Simulation summary

With hybrid DFT (HSE06), we obtain for B on Si's site next to B on Si's site in 4H-SiC (P63mc) (4H polytype, charge -1, spin 1/2, on the hexagonal site of Si and the hexagonal site of Si, about C1 symmetry, nucleus: C with 1 B at 1.79 Å and 3 Si at 1.88 to 1.89 Å, 2.72 Å from the atom with the most spin) an isotropic ¹³C hyperfine coupling constant of 42.3 MHz, a dipolar ¹³C hyperfine coupling constant T (A∥ = a_iso + 2T) of 7.73 MHz, a ∫(ρ↑ − ρ↓) dV over the atom's Voronoi cell of 0.075 electrons, a l = 0 projected spin population in the atom's PAW sphere of 0.007 electrons and a local p-channel spin population (PAW-sphere projection) of 0.043 electrons.
With ωB97M-V/SMD//B3LYP-D4 with 12 explicit outer waters, we obtain for the aqueous equilibrium [Zn(C3H4N2)(H2O)5]²⁺ ⇌ [Zn(C3H4N2)(OH)(H2O)3]⁺ + H2O + H⁺ (ligand, in any protonation state: pyrazole) (remark: this method missed its lab check; the method's mean absolute error on like measurements is 1.6 log units) a pKa (25 °C) of 8.5 and a standard-state reaction Gibbs free energy (25 °C) of 48.6 kJ mol⁻¹.
Calculations on the reaction SiH2Cl2(g) → SiH2Cl* + Cl* (dissociative adsorption) at two neighbouring atoms of a step's edge (bare Si and bare Si) on otherwise H-covered Si(001)-2×1 with unrebonded SB steps (4.73 nm² cell) with RPBE//r²SCAN+rVV10 (remark: r2SCAN+rVV10 missed its lab check on barriers; a spin crossing wasn't calculated) yield an E_a from the adsorbed state of 0.35 eV, a transition-state energy relative to the separated reactants of 0.61 eV, a reverse activation barrier E_a(rev) of 1.99 eV and an energetic span δE, max(E_j − E_i) with state j after state i of 0.61 eV.
With a collision-limit estimate on CCSD(T)//PBE0-D3(BJ), we obtain for the gas-phase reaction CrO2F2 → CrO2F + F (remark: not checked against measurements; the program warned about an electronic state; a large T1 diagnostic) a log10 of the upper limit to the high-pressure-limit rate constant (s⁻¹) at 200 °C of -27.6, a log10 of the upper limit to the high-pressure-limit rate constant (s⁻¹) at 300 °C of -19.6 and a log10 of the upper limit to the high-pressure-limit rate constant (s⁻¹) at 400 °C of -14.1.
Calculations on Mn-for-W substitution in a freestanding 2H-phase WSe₂ monolayer with hybrid DFT (HSE06) (remark: r2SCAN+rVV10 and HSE06 give different structures; such sites, shapes and spins missed their lab check) yield a nearest-neighbor distance of the Mn atom (to Se) in the -2 charge state of 2.46 Å and a Bader charge of the Mn atom in charge state -2 of 1.09 e.
With DD-RSH-CAM, we obtain for the W_Li defect in ferroelectric LiNbO₃ (remark: an unsure finite-size correction) a full width at half maximum of the emission band at room temperature for hole capture at charge +4 of 0.84 eV.
With r²SCAN+rVV10, we obtain for one Rh atom on free-standing pristine monolayer GaSe (where it lands, in a periodic sheet of 64 atoms) an absolute HOMO level on the vacuum scale, atom side of -5.56 eV and an energy of the lowest unoccupied state referenced to the atom-side vacuum level of -4.41 eV.
Calculations on the gas-phase ion-pair dissociation e⁻ + InF₂Cl → InF₂⁺ + Cl⁻ + e⁻ with ωB97M-V//ωB97X-D3(BJ) (remark: not checked against measurements) yield a thermochemical threshold at 0 K of 9.02 eV.
Calculations on Ni(CO)(ads) on NiAl(110) with Al/Ni termination with r²SCAN+rVV10//rev-vdW-DF2 (remark: the same calculation in rev-vdW-DF2 missed its lab check) yield an energy of formation from Ni(s), CH₄(g), H₂O(g) and H₂(g) of 2.36 eV.
Calculations on a single F-for-O substitution in amorphous-phase InGaZnO₄ (parent site O, CN = 3: Ga (1.81 Å), Zn (2.00 Å), In (2.10 Å)) with hybrid DFT (HSE06) (remark: a learned potential made the glass; not checked against measurements; one site in one model) yield a ΔE_rxn of O vacancy filling (½F₂ reference, charge 0 → +1, E_F = E_C, negative when favored) of -4.18 eV and a ΔE_rxn of O vacancy filling (½F₂ reference, charge +2 → +1, E_F = E_C, negative when favored) of -4.18 eV.
With rev-vdW-DF2, we obtain for CH₃C(O)CHC(CH₂)O on I-precovered Rh(111) (2.5 I/nm²) (slab cell with a surface area of 1.57 nm²) a shortest C–Rh bond length between adsorbate and surface of 2.13 Å, a shortest O–Rh bond length between adsorbate and surface of 2.06 Å, a d_max(C-C) within the adsorbate of 1.51 Å and a length of the longest C-O bond within the adsorbed species of 1.32 Å.
Calculations on the In_Zn defect in ZnO (1E20 defects/cc, defect charge +1, free-carrier scattering off) with r²SCAN + T-matrix and Boltzmann transport (remark: this method missed its lab check on dopants that give free carriers; the defect's scattering is probably a little low) yield a 300 K lattice thermal conductivity k_⊥c of 35.7 W m-1 K-1 and a lattice thermal conductivity along the c axis at room temperature of 38.1 W m-1 K-1.